We ran RPBE ΔSCF on r²SCAN+rVV10 geometries on a Si atom (in Cl5Si2; bonded to 3 Cl and Si) of reacted Si2Cl6 (split into Cl5Si2 (on Ni) and Cl (on Al and Ni)) on bare NiAl(110) (coverage 1.08 per nm²) (remark: not checked against measurements; other products may be lower) and found that its core-level Si 2p3/2 binding-energy shift (relative to Si bonded to 3 Cl and Si in gaseous Si2Cl6, after adding the adsorbate-free surface's work function) is -2.24 eV.

We ran CCSD(T)//ωB97X-D3(BJ) on the gas-phase ion-pair formation e⁻ + SiCl3(NH3) → SiCl2(NH3)⁺ + Cl⁻ + e⁻ (remark: not checked against measurements) and found that its thermochemical threshold energy at 0 K is 6.47 eV.

When the gas-phase dissociative electron attachment e⁻ + InMe2(iPr) → InMe(iPr)⁻ + CH3 is calculated with CCSD(T)//ωB97X-D3(BJ) (remark: not checked against measurements), the thermochemical threshold energy at 0 K is 1.31 eV.

We ran RPBE on Mo grown pseudomorphically on the clean (100) surface of cubic TaN (remark: the same calculation in r2SCAN+rVV10 missed its lab check on wetting; includes a change of the substrate itself; a soft, vacancy-free slab, unlike the real crystal; the slab's layers can slide, which moves energies by 0.2 eV) and found that its energy per atom to add monolayer 3 from the unstrained bulk metal is 0.20 eV.

We ran r2SCAN on an In atom (bonded to 5 O and 1 H; to 6 O without the defect; 2.24 Å from the defect) at an O vacancy holding two H (charge +2; as one H on metal and a hydroxyl; the missing O was bonded to 3 In and 1 Zn; nearest metals Zn at 1.9 Å, In at 2.2 Å, In at 2.2 Å, In at 2.7 Å and Zn at 3.3 Å) in amorphous In-Zn-O with In:Zn = 1:1 (remark: not checked against measurements; a learned potential made the glass; the structure isn't a minimum in HSE06; without the cell's charged background, about 0.2 eV higher per unit of positive charge; with the core hole its sign may differ) and found that its initial-state In 1s binding-energy shift (relative to its element's mean in the defect-free film) is -0.03 eV and its initial-state In 1s binding-energy shift (relative to the same atom without the defect) is 0.41 eV.

When an O vacancy (charge +1; the missing O was bonded to 1 Ga and 2 Zn; nearest metals Ga at 1.8 Å, Zn at 2.0 Å, Zn at 2.3 Å, Ga at 3.2 Å and Ga at 3.5 Å) in amorphous InGaZnO_x (In/Ga/Zn molar ratio 1/4/1) is calculated with r2SCAN (remark: not checked against measurements; a learned potential made the glass; this form is never the stable one in HSE06), the standard deviation of the whole ESR pattern from In, Ga and H hyperfine splittings is 80.5 mT, the standard deviation of the whole ESR pattern from In, Ga and H hyperfine splittings (without the nucleus that adds most) is 21.2 mT and the participation ratio of the spin (as a share of a cell of about 170 atoms) is 0.037.

We ran harmonic transition-state theory on RPBE//rev-vdW-DF2 on CCHCHCCHC(a) → CHCCHCHC(a) + C(a) on Rh(111) precovered with 3.0 × 10¹⁴ I atoms/cm² (in-plane cell area 1.01 nm²) and found that its log10 of the forward rate constant in s⁻¹ (200 °C) is -1.8, its log10 of the forward rate constant in s⁻¹ (300 °C) is 0.8, its log10 of the forward rate constant in s⁻¹ (400 °C) is 2.6 and its log10 of the backward rate constant in s⁻¹ (300 °C, per site at unit coverages) is 0.9.

When a single gas-phase pair of neutral Cr and Te atoms (lowest state found, head-on (180° c.m. scattering), c.m. energies) is calculated with scalar-relativistic MP2 (remark: not checked against measurements), the distance of closest approach (at 1 eV) is 1.933 Å, the distance of closest approach (at 3 eV) is 1.837 Å, the distance of closest approach (at 10 eV) is 1.645 Å, the distance of closest approach (at 30 eV) is 1.409 Å and the distance of closest approach (at 100 eV) is 1.123 Å.